{"compound": "C6H8N4S", "space_group": "P21/c, no. 14", "system": "(100) surface", "method": "r²SCAN+rVV10", "specific surface energy [J/m2]": 0.16}
{"compound": "Mg15CdGa8P8N32", "space_group": "P1, no. 1", "system": "(01-1) surface", "method": "r²SCAN", "specific surface energy [J/m2]": 1.44}
{"compound": "half-Heusler LiGaSn", "space_group": "F-43m", "system": "(331) surface", "method": "r²SCAN+rVV10", "specific surface energy [J/m2]": 0.95}
{"compound": "Cs12BiHg12Sb11Se36", "space_group": "Cm, no. 8", "system": "(010) surface", "method": "r²SCAN", "specific surface energy [J/m2]": 0.21}
{"compound": "gamma-manganese tetraphosphide", "system": "(001) surface, without spin polarization", "method": "r²SCAN", "remark": "may be polar", "specific surface energy [J/m2]": 1.03}
{"compound": "Fe4RhGa2", "space_group": "R-3m, no. 166", "system": "(11-23) surface", "method": "r²SCAN", "specific surface energy [J/m2]": 2.05}
{"compound": "ScPdGa", "space_group": "Pnma, no. 62", "system": "(101) surface", "method": "r²SCAN", "specific surface energy [J/m2]": 1.31}
{"compound": "Ti3Cd3O", "space_group": "Fd-3m, no. 227", "system": "(311) surface", "method": "r²SCAN+rVV10", "remark": "perhaps lowered by a distortion", "specific surface energy [J/m2]": 1.22}
{"compound": "SrNi2Ge2", "space_group": "I4/mmm, no. 139", "system": "(105) surface, without spin polarization", "method": "r²SCAN", "remark": "perhaps lowered by a distortion", "specific surface energy [J/m2]": 1.01}
{"compound": "Ga2SbP", "space_group": "I-42d, no. 122", "system": "(211) surface", "method": "r²SCAN+rVV10", "specific surface energy [J/m2]": 0.89}
{"compound": "Sc7Si2Te2", "space_group": "Imm2, no. 44", "system": "(010) surface", "method": "r²SCAN+rVV10", "specific surface energy [J/m2]": 0.99}
{"compound": "Ge15TcTe8Se8", "space_group": "P1, no. 1", "system": "(11-3) surface", "method": "r²SCAN", "remark": "may be polar", "specific surface energy [J/m2]": 0.16}
{"compound": "Pd4Cu3", "space_group": "C2/m, no. 12", "system": "(201) surface", "method": "r²SCAN", "specific surface energy [J/m2]": 1.60}
{"compound": "Mg8Hg7Zn16SnS32", "space_group": "P-42m, no. 111", "system": "(101) surface", "method": "r²SCAN", "specific surface energy [J/m2]": 0.42}
{"compound": "LaPdCd2", "space_group": "Cmcm, no. 63", "system": "(113) surface", "method": "r²SCAN", "specific surface energy [J/m2]": 1.04}
{"compound": "TaVC", "space_group": "P3m1, no. 156", "system": "(0001) surface", "method": "r²SCAN+rVV10", "specific surface energy [J/m2]": 3.18}
{"compound": "HoAu3", "space_group": "Pmmn, no. 59", "system": "(001) surface", "method": "r²SCAN", "specific surface energy [J/m2]": 1.01}
{"compound": "Ag2CdSiO4", "space_group": "I-4, no. 82", "system": "(101) surface", "method": "r²SCAN", "specific surface energy [J/m2]": 0.55}
{"compound": "Hf4N5", "space_group": "I4/m, no. 87", "system": "(130) surface", "method": "LDA", "specific surface energy [J/m2]": 1.56}
{"compound": "PrRhAl", "space_group": "Pnma, no. 62", "system": "(112) surface", "method": "r²SCAN", "specific surface energy [J/m2]": 1.24}
{"compound": "Na7LiSr8Mn8H48", "space_group": "Cm", "system": "(01-1) surface", "method": "r²SCAN", "remark": "may be polar", "specific surface energy [J/m2]": 0.41}
{"compound": "LiY2Si2", "space_group": "P4/mbm, no. 127", "system": "(100) surface", "method": "r²SCAN", "specific surface energy [J/m2]": 1.28}
{"compound": "YSnGe", "space_group": "Cmcm, no. 63", "system": "(041) surface", "method": "r²SCAN", "specific surface energy [J/m2]": 0.78}
{"compound": "Ca7NbSi2N9", "space_group": "P-1, no. 2", "system": "(2-15) surface", "method": "r²SCAN", "specific surface energy [J/m2]": 1.02}